crystal & system & functional & remark & result \\
\hline
amorphous In-Zn-O with In:Zn = 1:3 & Zn atom (bonded to 4 O; to 5 O without the defect; 2.42 Å from the defect) at an O vacancy holding one H (charge -1; as H on metal; the missing O was bonded to 1 In and 3 Zn; nearest metals Zn at 2.0 Å, Zn at 2.1 Å, Zn at 2.4 Å, In at 2.5 Å and Zn at 3.1 Å) & LAK on r2SCAN geometries & such values missed their lab check; a learned potential made the glass; it may ionize in a larger cell; metals trap two of the electrons, and in HSE06 such forms are almost never as stable as charge +1; includes a lasting rearrangement of the glass; the sign means little, as η is near 1 & QCC C_Q for Zn-67 24.8 MHz \\
amorphous In-Zn-O with In:Zn = 1:1 & Zn atom (bonded to 4 O; 3.45 Å from the defect) at an O vacancy (charge 0; the missing O was bonded to 3 In and 1 Zn; nearest metals Zn at 1.9 Å, In at 2.1 Å, In at 2.2 Å, In at 2.7 Å and Zn at 3.3 Å) & HSE06 on r2SCAN geometries & such values missed their lab check; a learned potential made the glass; the structure isn't a minimum in HSE06; it may ionize in a larger cell & QCC C_Q for Zn-67 11.8 MHz \\
low-density a-InGaZnO$_4$ model with ρ = 5.24 g·cm⁻³ & Zn atom (bonded to 4 O; 3.16 Å from the defect) at an O vacancy holding one H (charge -1; as H on metal; the missing O was bonded to 1 In, 1 Ga and 1 Zn; nearest metals Ga at 1.8 Å, Zn at 2.1 Å, In at 2.3 Å, Zn at 2.9 Å and Zn at 3.2 Å) & HSE06 on r2SCAN geometries & such values missed their lab check; a learned potential made the glass; it may ionize in a larger cell; metals trap two of the electrons, and in HSE06 such forms are almost never as stable as charge +1 & QCC C_Q for Zn-67 20.8 MHz \\
amorphous In-Ga-Zn oxide (In:Ga:Zn = 1:1:4) & Zn atom (bonded to 4 O; 2.27 Å from the defect) at an O vacancy holding two H (charge +2; as one H on metal and a hydroxyl; the missing O was bonded to 1 Ga and 2 Zn; nearest metals Ga at 1.8 Å, Zn at 1.9 Å, Zn at 2.9 Å, Ga at 3.3 Å and Zn at 3.4 Å) & r2SCAN meta-GGA & such values missed their lab check; a learned potential made the glass; the sign means little, as η is near 1 & QCC C_Q for Zn-67 23.9 MHz; EFG asymmetry parameter η 0.99 \\
amorphous Ga-Zn oxide (Ga:Zn = 1:5) & Zn atom (bonded to 4 O at 1.94 to 2.08 Å), defect-free, quenched sample 2 & r2SCAN with semicore states & such values missed their lab check; a learned potential made the glass & QCC C_Q for Zn-67 22.8 MHz \\
amorphous Ga-Zn-O with Ga:Zn = 1:2 & Zn atom (bonded to 4 O; 2.84 Å from the defect) at interstitial H (charge -1; as H on metal; nearest metals Zn at 1.6 Å, Zn at 1.8 Å, Zn at 2.8 Å, Zn at 3.2 Å and Ga at 3.3 Å) & r2SCAN meta-GGA & such values missed their lab check; a learned potential made the glass; usually not the lowest form at this charge; includes a lasting rearrangement of the glass & QCC C_Q for Zn-67 16.3 MHz; EFG asymmetry parameter η 0.31 \\
amorphous Ga-Zn oxide (Ga:Zn = 1:1) & Zn atom (bonded to 5 O; 2.83 Å from the defect) at interstitial H (charge -1; as H on metal; nearest metals Zn at 1.7 Å, Zn at 1.9 Å, Zn at 2.3 Å, Zn at 2.8 Å and Zn at 3.0 Å) & r2SCAN meta-GGA & such values missed their lab check; a learned potential made the glass; usually not the lowest form at this charge; includes a lasting rearrangement of the glass & QCC C_Q for Zn-67 13.2 MHz; EFG asymmetry parameter η 0.23 \\
amorphous 1:1:2 indium-gallium-zinc oxide & Zn atom (bonded to 4 O; 3.72 Å from the defect) at interstitial H (charge -1; as a hydroxyl; nearest metals Zn at 2.4 Å, Zn at 2.5 Å, Zn at 2.6 Å, In at 2.8 Å and Zn at 3.1 Å) & r2SCAN meta-GGA & such values missed their lab check; a learned potential made the glass; it may ionize in a larger cell; metals trap two of the electrons, and in HSE06 such forms are almost never as stable as charge +1 & QCC C_Q for Zn-67 -13.6 MHz; EFG asymmetry parameter η 0.63 \\